Computed values

HSE06 run on Re3Se2Te4 (space group P-6m2) (remark: doubtful: it includes the strain energy of another functional's geometry) finished: formation energy = 0.0 eV/atom
HSE06 run on SrIn (space group Cmcm) finished: formation energy = -0.5 eV/atom
RPA@PBEsol run on HfMnPtRh (space group F-43m) (remark: doubtful: it includes the strain energy of another functional's geometry) finished: formation energy = -0.8 eV/atom
PBEsol run on SnZn4Te5 (space group R-3m) finished: formation energy = -0.2 eV/atom
PBEsol run on Ba6Pd5O15 (space group R32) finished: formation energy = -1.7 eV/atom
rev-vdW-DF2 run on TaPtTe4 (space group P2/m) finished: formation energy = -0.2 eV/atom
LDA run on ordered W0.25Mo0.75S1.75Se0.25 (space group P3m1) (remark: doubtful: it includes the strain energy of another functional's geometry) finished: formation energy = -1.0 eV/atom
SCAN+rVV10 run on ScTiPbN (space group P-3m1) finished: formation energy = -1.3 eV/atom
SCAN run on Li2CaNb2O7 (space group I4/mmm) finished: formation energy = -2.8 eV/atom
MS1 run on Ga5InP4Sb2 (space group P3m1) finished: formation energy = -0.2 eV/atom
MACE-MPA-0 (machine-learned potential) run on Hf3Nb4N7 (space group C2/m) finished: formation energy = -1.4 eV/atom
LDA run on UNi2Al3 (space group P6/mmm) (remark: not the ground state) finished: formation energy = -0.4 eV/atom